binary-encounter-Bethe (BEB) theory on G0W0 levels//ωB97X-D3(BJ) run on gaseous Mo(CO)4(py), name: tetracarbonyl(pyridine)molybdenum (remark: not checked against measurements) finished: Maxwellian electron-impact ionization rate coefficient at T_e = 2 eV = 1.9e-15 m³/s, Maxwellian electron-impact ionization rate coefficient at T_e = 3 eV = 1e-14 m³/s, Maxwellian electron-impact ionization rate coefficient at T_e = 5 eV = 5.1e-14 m³/s, Maxwellian electron-impact ionization rate coefficient at T_e = 10 eV = 2.3e-13 m³/s
binary-encounter-Bethe (BEB) theory on G0W0 levels//ωB97X-D3(BJ) run on gaseous PtBr(CO)2, name: bromodicarbonylplatinum (remark: not checked against measurements) finished: Maxwellian electron-impact ionization rate coefficient at T_e = 2 eV = 6.1e-16 m³/s, Maxwellian electron-impact ionization rate coefficient at T_e = 3 eV = 4.4e-15 m³/s, Maxwellian electron-impact ionization rate coefficient at T_e = 5 eV = 2.5e-14 m³/s, Maxwellian electron-impact ionization rate coefficient at T_e = 10 eV = 1.2e-13 m³/s
binary-encounter-Bethe (BEB) theory on Hartree-Fock orbitals with an ωB97M-V threshold run on gaseous SnCl3(OCH2CF3), name: trichloro(2,2,2-trifluoroethoxo)tin (remark: not checked against measurements) finished: Maxwellian electron-impact ionization rate coefficient at T_e = 2 eV = 1.5e-16 m³/s, Maxwellian electron-impact ionization rate coefficient at T_e = 3 eV = 1.8e-15 m³/s
binary-encounter-Bethe (BEB) theory on G0W0 levels//ωB97X-D3(BJ) run on gaseous CH2I, name: iodomethyl radical (remark: not checked against measurements) finished: Maxwellian electron-impact ionization rate coefficient at T_e = 2 eV = 4.4e-16 m³/s, Maxwellian electron-impact ionization rate coefficient at T_e = 3 eV = 3e-15 m³/s, Maxwellian electron-impact ionization rate coefficient at T_e = 5 eV = 1.6e-14 m³/s, Maxwellian electron-impact ionization rate coefficient at T_e = 10 eV = 7.2e-14 m³/s
binary-encounter-Bethe (BEB) theory on G0W0 levels//ωB97X-D3(BJ) run on gaseous InCl(NMe2)2, name: chlorobis(dimethylamido)indium (remark: not checked against measurements) finished: Maxwellian electron-impact ionization rate coefficient at T_e = 2 eV = 8.5e-16 m³/s, Maxwellian electron-impact ionization rate coefficient at T_e = 3 eV = 5.9e-15 m³/s, Maxwellian electron-impact ionization rate coefficient at T_e = 5 eV = 3.5e-14 m³/s, Maxwellian electron-impact ionization rate coefficient at T_e = 10 eV = 1.8e-13 m³/s
binary-encounter-Bethe (BEB) theory on G0W0 levels//ωB97X-D3(BJ) run on gaseous SiMeI2, name: diiodo(methyl)silicon (remark: not checked against measurements) finished: Maxwellian electron-impact ionization rate coefficient at T_e = 2 eV = 1e-15 m³/s, Maxwellian electron-impact ionization rate coefficient at T_e = 3 eV = 6.9e-15 m³/s, Maxwellian electron-impact ionization rate coefficient at T_e = 5 eV = 3.8e-14 m³/s, Maxwellian electron-impact ionization rate coefficient at T_e = 10 eV = 1.6e-13 m³/s
binary-encounter-Bethe (BEB) theory on G0W0 levels//ωB97X-D3(BJ) run on gaseous SiHFI, name: fluoroiodosilyl radical (remark: not checked against measurements) finished: Maxwellian electron-impact ionization rate coefficient at T_e = 2 eV = 4.1e-16 m³/s, Maxwellian electron-impact ionization rate coefficient at T_e = 3 eV = 3e-15 m³/s, Maxwellian electron-impact ionization rate coefficient at T_e = 5 eV = 1.7e-14 m³/s, Maxwellian electron-impact ionization rate coefficient at T_e = 10 eV = 7.9e-14 m³/s
binary-encounter-Bethe (BEB) theory on G0W0 levels//ωB97X-D3(BJ) run on gaseous ZrCl3(NEtMe), name: trichloro(ethylmethylamido)zirconium (remark: not checked against measurements) finished: Maxwellian electron-impact ionization rate coefficient at T_e = 2 eV = 5e-16 m³/s, Maxwellian electron-impact ionization rate coefficient at T_e = 3 eV = 4.7e-15 m³/s, Maxwellian electron-impact ionization rate coefficient at T_e = 5 eV = 3.3e-14 m³/s, Maxwellian electron-impact ionization rate coefficient at T_e = 10 eV = 1.8e-13 m³/s
binary-encounter-Bethe (BEB) theory on Hartree-Fock orbitals with an ωB97M-V threshold run on gaseous Rh(hfac)(C2H4), name: (ethylene)(hexafluoroacetylacetonato)rhodium (remark: not checked against measurements) finished: Maxwellian electron-impact ionization rate coefficient at T_e = 2 eV = 4.9e-16 m³/s, Maxwellian electron-impact ionization rate coefficient at T_e = 3 eV = 3.6e-15 m³/s, Maxwellian electron-impact ionization rate coefficient at T_e = 5 eV = 2.3e-14 m³/s
binary-encounter-Bethe (BEB) theory on G0W0 levels//ωB97X-D3(BJ) run on gaseous SeMe(vinyl), name: methyl(vinyl)selenium (remark: not checked against measurements) finished: Maxwellian electron-impact ionization rate coefficient at T_e = 2 eV = 6.5e-16 m³/s, Maxwellian electron-impact ionization rate coefficient at T_e = 3 eV = 4.1e-15 m³/s, Maxwellian electron-impact ionization rate coefficient at T_e = 5 eV = 2.2e-14 m³/s, Maxwellian electron-impact ionization rate coefficient at T_e = 10 eV = 1e-13 m³/s
binary-encounter-Bethe (BEB) theory on G0W0 levels//ωB97X-D3(BJ) run on gaseous SiF3, name: silicon trifluoride (remark: not checked against measurements) finished: Maxwellian electron-impact ionization rate coefficient at T_e = 2 eV = 3.6e-17 m³/s, Maxwellian electron-impact ionization rate coefficient at T_e = 3 eV = 3.9e-16 m³/s, Maxwellian electron-impact ionization rate coefficient at T_e = 5 eV = 3.5e-15 m³/s, Maxwellian electron-impact ionization rate coefficient at T_e = 10 eV = 2.6e-14 m³/s
binary-encounter-Bethe (BEB) theory on G0W0 levels//ωB97X-D3(BJ) run on gaseous PCl4, name: phosphorus tetrachloride (remark: not checked against measurements) finished: Maxwellian electron-impact ionization rate coefficient at T_e = 2 eV = 3.6e-16 m³/s, Maxwellian electron-impact ionization rate coefficient at T_e = 3 eV = 3.2e-15 m³/s, Maxwellian electron-impact ionization rate coefficient at T_e = 5 eV = 2.2e-14 m³/s, Maxwellian electron-impact ionization rate coefficient at T_e = 10 eV = 1.2e-13 m³/s
binary-encounter-Bethe (BEB) theory on G0W0 levels//ωB97X-D3(BJ) run on gaseous Si(OMe)2, name: dimethoxosilicon (remark: not checked against measurements) finished: Maxwellian electron-impact ionization rate coefficient at T_e = 2 eV = 3.2e-16 m³/s, Maxwellian electron-impact ionization rate coefficient at T_e = 3 eV = 2.5e-15 m³/s, Maxwellian electron-impact ionization rate coefficient at T_e = 5 eV = 1.6e-14 m³/s, Maxwellian electron-impact ionization rate coefficient at T_e = 10 eV = 8.5e-14 m³/s
binary-encounter-Bethe (BEB) theory on G0W0 levels//ωB97X-D3(BJ) run on gaseous AgCl, name: silver monochloride (remark: not checked against measurements) finished: Maxwellian electron-impact ionization rate coefficient at T_e = 2 eV = 3.6e-16 m³/s, Maxwellian electron-impact ionization rate coefficient at T_e = 3 eV = 2.7e-15 m³/s, Maxwellian electron-impact ionization rate coefficient at T_e = 5 eV = 1.6e-14 m³/s, Maxwellian electron-impact ionization rate coefficient at T_e = 10 eV = 7.5e-14 m³/s
binary-encounter-Bethe (BEB) theory on G0W0 levels//ωB97X-D3(BJ) run on gaseous Rh(OMe), name: methoxorhodium (remark: not checked against measurements) finished: Maxwellian electron-impact ionization rate coefficient at T_e = 2 eV = 9.2e-16 m³/s, Maxwellian electron-impact ionization rate coefficient at T_e = 3 eV = 5.4e-15 m³/s, Maxwellian electron-impact ionization rate coefficient at T_e = 5 eV = 2.6e-14 m³/s, Maxwellian electron-impact ionization rate coefficient at T_e = 10 eV = 1.1e-13 m³/s
binary-encounter-Bethe (BEB) theory on Hartree-Fock orbitals with an ωB97M-V threshold run on gaseous ScCl2(OSiMe3), name: dichloro(trimethylsiloxo)scandium (remark: not checked against measurements) finished: Maxwellian electron-impact ionization rate coefficient at T_e = 2 eV = 3.6e-16 m³/s, Maxwellian electron-impact ionization rate coefficient at T_e = 3 eV = 3.5e-15 m³/s, Maxwellian electron-impact ionization rate coefficient at T_e = 5 eV = 2.6e-14 m³/s, Maxwellian electron-impact ionization rate coefficient at T_e = 10 eV = 1.5e-13 m³/s
binary-encounter-Bethe (BEB) theory on G0W0 levels//ωB97X-D3(BJ) run on gaseous ZnEt(SMe), name: ethyl(methanethiolato)zinc (remark: not checked against measurements) finished: Maxwellian electron-impact ionization rate coefficient at T_e = 2 eV = 6.4e-16 m³/s, Maxwellian electron-impact ionization rate coefficient at T_e = 3 eV = 4.5e-15 m³/s, Maxwellian electron-impact ionization rate coefficient at T_e = 5 eV = 2.6e-14 m³/s, Maxwellian electron-impact ionization rate coefficient at T_e = 10 eV = 1.2e-13 m³/s
binary-encounter-Bethe (BEB) theory on G0W0 levels//ωB97X-D3(BJ) run on gaseous As2, name: diarsenic (remark: not checked against measurements) finished: Maxwellian electron-impact ionization rate coefficient at T_e = 2 eV = 6.2e-16 m³/s, Maxwellian electron-impact ionization rate coefficient at T_e = 3 eV = 4.1e-15 m³/s, Maxwellian electron-impact ionization rate coefficient at T_e = 5 eV = 2.1e-14 m³/s, Maxwellian electron-impact ionization rate coefficient at T_e = 10 eV = 8.6e-14 m³/s
binary-encounter-Bethe (BEB) theory on G0W0 levels//ωB97X-D3(BJ) run on gaseous Zn(NEtMe), name: (ethylmethylamido)zinc (remark: not checked against measurements) finished: Maxwellian electron-impact ionization rate coefficient at T_e = 2 eV = 8.3e-16 m³/s, Maxwellian electron-impact ionization rate coefficient at T_e = 3 eV = 4.7e-15 m³/s, Maxwellian electron-impact ionization rate coefficient at T_e = 5 eV = 2.4e-14 m³/s, Maxwellian electron-impact ionization rate coefficient at T_e = 10 eV = 1.1e-13 m³/s
binary-encounter-Bethe (BEB) theory on Hartree-Fock orbitals with an ωB97M-V threshold run on gaseous Hf(NHtBu)(OMe)3, name: (tert-butylamido)trimethoxohafnium (remark: not checked against measurements) finished: Maxwellian electron-impact ionization rate coefficient at T_e = 2 eV = 6.3e-16 m³/s, Maxwellian electron-impact ionization rate coefficient at T_e = 3 eV = 4.9e-15 m³/s, Maxwellian electron-impact ionization rate coefficient at T_e = 5 eV = 3.3e-14 m³/s, Maxwellian electron-impact ionization rate coefficient at T_e = 10 eV = 1.8e-13 m³/s
binary-encounter-Bethe (BEB) theory on G0W0 levels//ωB97X-D3(BJ) run on gaseous InF3, name: indium trifluoride (remark: not checked against measurements) finished: Maxwellian electron-impact ionization rate coefficient at T_e = 2 eV = 2.6e-17 m³/s, Maxwellian electron-impact ionization rate coefficient at T_e = 3 eV = 4.1e-16 m³/s, Maxwellian electron-impact ionization rate coefficient at T_e = 5 eV = 4.3e-15 m³/s, Maxwellian electron-impact ionization rate coefficient at T_e = 10 eV = 3.2e-14 m³/s
binary-encounter-Bethe (BEB) theory on G0W0 levels//ωB97X-D3(BJ) run on gaseous Ti(CF3)Cl3, name: trichloro(trifluoromethyl)titanium (remark: not checked against measurements) finished: Maxwellian electron-impact ionization rate coefficient at T_e = 2 eV = 1.8e-16 m³/s, Maxwellian electron-impact ionization rate coefficient at T_e = 3 eV = 2.1e-15 m³/s, Maxwellian electron-impact ionization rate coefficient at T_e = 5 eV = 1.7e-14 m³/s, Maxwellian electron-impact ionization rate coefficient at T_e = 10 eV = 1e-13 m³/s
binary-encounter-Bethe (BEB) theory on Hartree-Fock orbitals with an ωB97M-V threshold run on gaseous Y(OAc)3, name: tris(acetato)yttrium (remark: not checked against measurements) finished: Maxwellian electron-impact ionization rate coefficient at T_e = 2 eV = 2.4e-16 m³/s, Maxwellian electron-impact ionization rate coefficient at T_e = 3 eV = 2.5e-15 m³/s, Maxwellian electron-impact ionization rate coefficient at T_e = 5 eV = 2e-14 m³/s, Maxwellian electron-impact ionization rate coefficient at T_e = 10 eV = 1.3e-13 m³/s
binary-encounter-Bethe (BEB) theory on G0W0 levels//ωB97X-D3(BJ) run on gaseous MeN=CH2, name: N-methylmethanimine (remark: not checked against measurements) finished: Maxwellian electron-impact ionization rate coefficient at T_e = 2 eV = 1.4e-16 m³/s, Maxwellian electron-impact ionization rate coefficient at T_e = 3 eV = 1.3e-15 m³/s, Maxwellian electron-impact ionization rate coefficient at T_e = 5 eV = 8.8e-15 m³/s, Maxwellian electron-impact ionization rate coefficient at T_e = 10 eV = 4.9e-14 m³/s
binary-encounter-Bethe (BEB) theory on G0W0 levels//ωB97X-D3(BJ) run on gaseous Al(iPr)3, name: triisopropylaluminium (remark: not checked against measurements) finished: Maxwellian electron-impact ionization rate coefficient at T_e = 2 eV = 8.6e-16 m³/s, Maxwellian electron-impact ionization rate coefficient at T_e = 3 eV = 6.7e-15 m³/s, Maxwellian electron-impact ionization rate coefficient at T_e = 5 eV = 4.3e-14 m³/s, Maxwellian electron-impact ionization rate coefficient at T_e = 10 eV = 2.2e-13 m³/s
binary-encounter-Bethe (BEB) theory on G0W0 levels//ωB97X-D3(BJ) run on gaseous InMe3(CO), name: carbonyltrimethylindium (remark: not checked against measurements) finished: Maxwellian electron-impact ionization rate coefficient at T_e = 2 eV = 5.4e-16 m³/s, Maxwellian electron-impact ionization rate coefficient at T_e = 3 eV = 3.9e-15 m³/s, Maxwellian electron-impact ionization rate coefficient at T_e = 5 eV = 2.4e-14 m³/s, Maxwellian electron-impact ionization rate coefficient at T_e = 10 eV = 1.2e-13 m³/s
binary-encounter-Bethe (BEB) theory on G0W0 levels//ωB97X-D3(BJ) run on gaseous PtF3, name: platinum trifluoride (remark: not checked against measurements) finished: Maxwellian electron-impact ionization rate coefficient at T_e = 2 eV = 6.2e-17 m³/s, Maxwellian electron-impact ionization rate coefficient at T_e = 3 eV = 7.7e-16 m³/s, Maxwellian electron-impact ionization rate coefficient at T_e = 5 eV = 7e-15 m³/s, Maxwellian electron-impact ionization rate coefficient at T_e = 10 eV = 4.6e-14 m³/s
binary-encounter-Bethe (BEB) theory on G0W0 levels//ωB97X-D3(BJ) run on gaseous MoH2, name: molybdenum dihydride (remark: not checked against measurements) finished: Maxwellian electron-impact ionization rate coefficient at T_e = 2 eV = 6.1e-16 m³/s, Maxwellian electron-impact ionization rate coefficient at T_e = 3 eV = 3.8e-15 m³/s, Maxwellian electron-impact ionization rate coefficient at T_e = 5 eV = 1.9e-14 m³/s, Maxwellian electron-impact ionization rate coefficient at T_e = 10 eV = 7.4e-14 m³/s
binary-encounter-Bethe (BEB) theory on G0W0 levels//ωB97X-D3(BJ) run on gaseous Ti(vinyl)(OMe)3, name: trimethoxo(vinyl)titanium (remark: not checked against measurements) finished: Maxwellian electron-impact ionization rate coefficient at T_e = 2 eV = 6.2e-16 m³/s, Maxwellian electron-impact ionization rate coefficient at T_e = 3 eV = 4.9e-15 m³/s, Maxwellian electron-impact ionization rate coefficient at T_e = 5 eV = 3.1e-14 m³/s, Maxwellian electron-impact ionization rate coefficient at T_e = 10 eV = 1.6e-13 m³/s
binary-encounter-Bethe (BEB) theory on Hartree-Fock orbitals with an ωB97M-V threshold run on gaseous Co(SiH3)(CO)4, name: tetracarbonyl(silyl)cobalt (remark: not checked against measurements; its ionization threshold is unsure) finished: Maxwellian electron-impact ionization rate coefficient at T_e = 2 eV = 3.8e-16 m³/s, Maxwellian electron-impact ionization rate coefficient at T_e = 3 eV = 2.7e-15 m³/s, Maxwellian electron-impact ionization rate coefficient at T_e = 5 eV = 1.7e-14 m³/s
binary-encounter-Bethe (BEB) theory on G0W0 levels//ωB97X-D3(BJ) run on gaseous Rh(NMe2)2, name: bis(dimethylamido)rhodium (remark: not checked against measurements) finished: Maxwellian electron-impact ionization rate coefficient at T_e = 2 eV = 1.7e-15 m³/s, Maxwellian electron-impact ionization rate coefficient at T_e = 3 eV = 9.5e-15 m³/s, Maxwellian electron-impact ionization rate coefficient at T_e = 5 eV = 4.7e-14 m³/s, Maxwellian electron-impact ionization rate coefficient at T_e = 10 eV = 2e-13 m³/s
binary-encounter-Bethe (BEB) theory on Hartree-Fock orbitals with an ωB97M-V threshold run on gaseous Mo(C2Me2)(CO)5, name: (2-butyne)pentacarbonylmolybdenum (remark: not checked against measurements) finished: Maxwellian electron-impact ionization rate coefficient at T_e = 2 eV = 1.2e-15 m³/s, Maxwellian electron-impact ionization rate coefficient at T_e = 3 eV = 6.8e-15 m³/s, Maxwellian electron-impact ionization rate coefficient at T_e = 5 eV = 3.5e-14 m³/s, Maxwellian electron-impact ionization rate coefficient at T_e = 10 eV = 1.7e-13 m³/s